DFT results

unsupported 6-cation-layer ZrO2 (101) slab cleaved from the tetragonal P42/nmc phase, 1×2 surface cell of 91 Å² with 1 Si on Zr sites in the outermost cation layer, unterminated, Miller indices referred to a 3.6 × 3.6 × 5.2 Å cell by one-shot HSE06 on r2SCAN+rVV10 orbitals and geometries (remark: the same calculation in r2SCAN+rVV10 missed its lab check) -> energy of segregation from the middle of the slab (negative if exothermic) -0.304 eV per Si
M-phase (P21/c) Hf0.5Zr0.5O2 (001) film with 6 layers of metal ions and vacuum on both sides, Hf and Zr in alternate planes, 2×1 cell, bare, doped with 1 Si for Hf per 53 Å² cell, dopants in the outermost cation layer at the face with the lower vacuum level before doping by one-shot HSE06 on r2SCAN+rVV10 orbitals and geometries (remark: the same calculation in r2SCAN+rVV10 missed its lab check; includes a lasting rearrangement of the host) -> energy of segregation from the middle of the slab (negative if exothermic) -1.855 eV per Si
a free-standing (001) film of 6 cation layers cut from antipolar orthorhombic (Pbca) HfO2, indexed on a 10.0 × 5.2 × 5.0 Å cell, bare, doped with 1 Si for Hf per 52 Å² cell, dopants in the outermost cation layer by r2SCAN+rVV10 (remark: this method missed its lab check) -> energy of segregation from the middle of the slab (negative if exothermic) -2.612 eV per Si